We ran r2SCAN on ZnInGa [P4/nmm, No. 129] (remark: metallic, and in good metals electrons carry most of the heat) and found that its B/G is 4.45, its longitudinal wave speed cL is 3.20 km/s, its transverse wave speed cT is 1.33 km/s, its average sound velocity is 1.50 km/s, its Debye temperature θD is 166 K and its lower limit of lattice thermal conductivity is 0.45 W m-1 K-1. When Sr2LaIn2Sb4 [C2/m, No. 12] is calculated with r2SCAN+rVV10, the CIE L* is 71, the CIE 1976 a* coordinate is 1, the CIELAB b* is -5 and the CIE 1976 a,b chroma is 5.